Calculated properties

Q: What does PBEsol give for the band of the symmetric Si-N stretch of N bonded to two C and Si (mixed with the symmetric N-C stretch of CH3 bonded to N; one mode per cell) at the reacting site after the step O-SiMe3* + SiH(NMe2)3 → O-SiH(NMe2)2* + SiMe3(NMe2) (earlier: SiMe3(NMe2) binds at O-H and loses NMe2 as HNMe2) on α-cristobalite SiO₂(101) surface with 4.9 single silanol groups per nm² (1.6 nm² cell) (remark: not checked against measurements; the product may have lower forms; rough, from few k-points)?
A: The infrared band strength per cell, summed over the two in-plane axes is 23 km/mol.

Q: What does r2SCAN+rVV10 give for the band of the umbrella of CH3 bonded to Si (one mode per cell) at the reacting site after the step SiH3CH3(g) → SiH3* + CH3* (at the two atoms of one dimer (bare Si and bare Si)) on Si(001)-2×1 with all other surface sites capped by H (2.4 nm² cell) (remark: not checked against measurements; the product may have lower forms)?
A: The surface-normal component of the infrared intensity per cell is 5.5 km/mol.